crystal & case & theory & remark & result \\
\hline
amorphous In-Ga-Zn-O (In:Ga:Zn = 3:2:1) & Ga atom (neighbours O at 1.85, 1.85 and 1.90 Å; nearest metal Ga at 3.03 Å; 2.02 Å from the defect) with the most spin in its sphere at an O vacancy holding one H (charge 0; as H on metal; the missing O was bonded to 2 In, 1 Ga and 1 Zn; nearest metals Zn at 1.9 Å, Ga at 2.0 Å, In at 2.5 Å, In at 3.0 Å and In at 3.6 Å) & LAK on r²SCAN geometries & a learned potential made the glass; it may ionize in a larger cell; this form is never the stable one in HSE06 & local s spin magnetization inside the PAW sphere 0.137 electrons; p-orbital spin population in the atom's PAW sphere 0.106 electrons; d contribution to the atomic spin moment inside the PAW sphere 0.004 electrons \\
the reaction Ru(cymene)(chd)* → Ru(chd)* + cymene* on Ru(10-15) precovered with 5.9 NH per nm² & 1.69 nm² cell, chd: 1,3-cyclohexadiene, cymene: p-cymene & rev-vdW-DF2 & this method missed its lab check on clean surfaces' barriers; the barrier may be far too high, as the path may not begin at the reactant's lowest pose; the layer rearranges into a higher form than its reference, and a lower one may exist; the search may have missed a lower arrangement of the layer & apparent activation energy relative to the gas-phase reactant -1.20 eV \\